Simulation summary

## orthorhombic Cu2NiO3 (Pmmn, orthorhombic)
r2SCAN+U results
magnetic moment: 0.0 μB/atom

## Fe7Zn (I4/mmm)
r2SCAN results
magnetic moment: 2.3 μB/atom

## rhombohedral Sr2NiIr (R3m, rhombohedral)
r2SCAN+rVV10 results
magnetic moment: 0.0 μB/atom

## monoclinic Gd2O3
r2SCAN results
magnetic moment: 0.0 μB/atom

## tetragonal Sr2YCu2NbO8 (P4/mmm, tetragonal)
r2SCAN results
magnetic moment: 0.0 μB/atom

## ScHfCoIr (F-43m)
r2SCAN results
magnetic moment: 0.3 μB/atom

## CsCl-type YbRh
r2SCAN results
magnetic moment: 0.3 μB/atom

## tetragonal WO2 (P42/mnm, tetragonal)
r2SCAN+U results
magnetic moment: 0.7 μB/atom

## monoclinic MnC6N2H4Br2 (P21, monoclinic)
r2SCAN+rVV10 results
magnetic moment: 0.0 μB/atom

## NbCoRuRh (Pmmm)
r2SCAN results
magnetic moment: 0.0 μB/atom

## Sr7CaN3 (P3m1)
r2SCAN+rVV10 results
magnetic moment: 0.0 μB/atom

## tetragonal Ti3MnFe2 (P4/mmm, tetragonal)
r2SCAN results
magnetic moment: 0.1 μB/atom